First-principles data

- Ge on Ru's site in amorphous Ru50Ti50, mean over sites: PBEsol on r²SCAN geometries (remark: not checked against measurements; a learned potential made the glass) substitution energy (against bulk Ge and bulk Ru) -0.76 eV
- Be on Ta's site in amorphous Ta50Si20N30, mean over sites: RPBE on r²SCAN geometries (remark: not checked against measurements; a learned potential made the glass) substitution energy (against bulk Be and bulk Ta) 1.01 eV
- Rh_Ru defect 0.3 Å below the Ru(101̄1) surface: r²SCAN+rVV10 on rescaled rev-vdW-DF2 geometries (remark: the same calculation in rev-vdW-DF2 missed its lab check on pure metals) substitution energy (Rh taken from solid Rh, Ru returned to solid Ru) -0.39 eV, segregation energy (from the like site 4.4 Å deep, negative if this site is favored) -0.36 eV
- In substituting for one Si atom in the top layer of Si/Ti-terminated TiSi(210), axis convention b < c < a: rev-vdW-DF2 (remark: this method missed its lab check on pure metals) substitution energy (In taken from gaseous InH3 minus 3/2 H2, Si returned to solid Si) -1.08 eV, segregation energy (from the like site 5.0 Å deep, negative if this site is favored) -1.24 eV
- Zr in place of one Si atom in the top plane of the Si-terminated PtSi(011) surface, axes b < a < c: RPBE on rescaled rev-vdW-DF2 geometries (remark: the same calculation in rev-vdW-DF2 missed its lab check on pure metals) substitution energy (Zr taken from solid Zr, Si returned to solid Si) 0.20 eV, segregation energy (from the like site 5.1 Å deep, negative if this site is favored) -0.09 eV
- single Ir-for-Ni substitution 0.1 Å under the mixed Ni–Si termination of NiSi(010), axis convention b < a < c: BEEF-vdW on rescaled rev-vdW-DF2 geometries (remark: the same calculation in rev-vdW-DF2 missed its lab check on pure metals) substitution energy (Ir taken from solid Ir, Ni returned to ferromagnetic solid Ni) -0.11 eV, segregation energy (from the like site 5.0 Å deep, negative if this site is favored) 0.24 eV
- one Ti_Si substitutional defect at 5.1 Å depth under the C49-TiSi₂(021) surface with Si termination, a shortest, c intermediate, b longest axis: RPBE on rescaled rev-vdW-DF2 geometries (remark: the same calculation in rev-vdW-DF2 missed its lab check on pure metals; the real surface would probably be partly covered by its own adatoms) substitution energy (Ti taken from solid Ti, Si returned to solid Si) 1.20 eV
- Nb_Mo defect 1.4 Å below the Mo(100) surface: rev-vdW-DF2 (remark: this method missed its lab check on pure metals) substitution energy (Nb taken from solid Nb, Mo returned to solid Mo) -0.21 eV, segregation energy (from the like site 4.6 Å deep, negative if this site is favored) 0.00 eV